DFT results

Formula  Symmetry  Functional  Result
IrLa3Sn  No. 62  DFT (r2SCAN)  electrons per atom (filled shells, La 5d) 2.1; band centre from the Fermi level (filled shells, La 5d) -2.03 eV; electrons per atom (filled shells, La 4f) 0.2; band centre from the Fermi level (filled shells, La 4f) -1.89 eV; electrons per atom (filled shells, Ir 5d) 7.9; band centre from the Fermi level (filled shells, Ir 5d) -2.86 eV
Cr4LaN4  No. 87  DFT (r2SCAN)  electrons per atom (filled shells, N 2p) 4.1; band centre from the Fermi level (filled shells, N 2p) -4.79 eV
C15H15N5O2  P-1  r2SCAN+rVV10  electrons per atom (filled shells, C 2p) 2.6; band centre from the valence band top (filled shells, C 2p) -5.51 eV; electrons per atom (filled shells, H 1s) 0.6; band centre from the valence band top (filled shells, H 1s) -7.18 eV; electrons per atom (filled shells, O 2p) 5.0; band centre from the valence band top (filled shells, O 2p) -4.78 eV
FrLiMgSe2  I-4m2  r2SCAN+rVV10  electrons per atom (filled shells, Se 4p) 5.4; band centre from the valence band top (filled shells, Se 4p) -1.09 eV